Calculated properties

strontium iron sulfide (SrFe₂S₄) in I4/m was studied in DFT-PBEsol (remark: doubtful: the gap is so narrow that the bands may be crossed or inverted), where its calculated band gap Eg equals 0.09 eV.

Mg₃HgS₃Te in Pmm2 was studied in GW (G0W0@HSE06), where its calculated band gap Eg equals 2.13 eV.

Within HISS, indium gallium antimonide (InGa₂Sb₃) in I4̄m2 is found to have a calculated band gap Eg of 0.72 eV.

1T-HfS2 in P-3m1 was studied in evGW0@r2SCAN, where its calculated band gap Eg equals 2.10 eV. Experimentally, it has a band gap of 1.96 eV (indirect).

Within DFT-HSE06, Ru3Si2 in P-3m1 is found to have a calculated band gap Eg of 0.00 eV.

cubic ScN ((110) in-plane biaxial strain of +3%, no out-of-plane cell relaxation) was studied in DFT-HSE06, where its calculated band gap Eg equals 0.89 eV. When unstrained ScN (Fm-3m) is measured, the band gap is 0.9 eV.

Within r2SCAN+D3(BJ)-ATM, Na2LiInBr2Cl4 in P1 is found to have a calculated band gap Eg of 3.96 eV.

Within DFT-HSE06, K₂HgSiSe₄ in I4̄2m (-2.4% [001] uniaxial strain) is found to have a calculated band gap Eg of 2.78 eV.

Within HSE06+D3, Sc2CF2 in R-3m is found to have a calculated band gap Eg of 1.91 eV.

Within DFT-HSE06, MgLuNO in P4/mmm (in the MgScNO lattice) is found to have a calculated band gap Eg of 1.54 eV.

ScBr2I in P63/mmc (on the lattice of TlBr2I) was studied in HISS (remark: doubtful: the gap is so narrow that the bands may be crossed or inverted), where its calculated band gap Eg equals 0.14 eV.

MgZrRh in P4/nmm was studied in HSEsol, where its calculated band gap Eg equals 0.00 eV.

Within optB88-vdW, cesium iridium selenide (CsIrSe₂) in P6₃/mmc (in the CsIrS₂ lattice) is found to have a calculated band gap Eg of 1.05 eV.

Mg2SbAsO6 in Cmcm was studied in DD-PBE0, where its calculated band gap Eg equals 5.48 eV.

Within r2SCAN0, anatase HfO₂ in I4₁/amd (P = 12 GPa) is found to have a calculated band gap Eg of 7.35 eV. When HfO2 (phase not stated) at ambient pressure is measured, the band gap is 5.55 eV.

BeMn3Se4 in Cm was studied in DFT-r2SCAN, where its calculated band gap Eg equals 2.21 eV.

Within PBEsol0, magnesium zinc oxide (Mg₂ZnO₃) in I4/mmm is found to have a calculated band gap Eg of 5.06 eV.

cesium iodide (CsI₂) in C2/m (shear strain of +4.5% between the [010] and [100] directions) was studied in GLLB-SC, where its calculated band gap Eg equals 2.78 eV.

Within HSEsol, Mo₂Ru₃Ni intermetallic in P6̄m2 is found to have a calculated band gap Eg of 0.00 eV.

Within rVV10, ZrS2 in R-3m (on the lattice of ZrSe2) is found to have a calculated band gap Eg of 1.15 eV. Experiment gives unstrained ZrS2 (1T, P-3m1) a band gap of 1.68 eV.

Within r2SCANh, magnesium zinc telluride (Mg₂ZnTe₃) in Cmc2₁ is found to have a calculated band gap Eg of 3.30 eV.

Within DFT-HSE06, CdCu₂Zn₄ intermetallic in I4/mmm is found to have a calculated band gap Eg of 0.00 eV.

InN in F-43m (at 2.5 GPa) was studied in DFT-HSE06, where its calculated band gap Eg equals 0.60 eV. In experiments on InN (zincblende, F-43m) at ambient pressure, the band gap is 0.61 eV (direct).

InGa2AlO6 in R-3 was studied in mBJ, where its calculated band gap Eg equals 4.66 eV.